Compound  System  Method  Remark  Result
V_O+NH near the interface of amorphous HfO₂ on amorphous In₂O₃  0.0 Å into the amorphous HfO2 from interface 1  HISS  one site in one model; a lower structure may be missing; not checked against measurements  binding energy (positive if bound) relative to a free NH radical (Fermi level at the CBM of amorphous In2O3) 3.97 eV
an O vacancy with added NH near the interface of amorphous Al2O3 on amorphous InGa3Zn2O8  0.3 Å into the amorphous InGa3Zn2O8 from interface 1  HSE06 hybrid DFT  one site in one model; not checked against measurements  binding energy (positive if bound) relative to a free NH radical (charge 0 before and after) 4.39 eV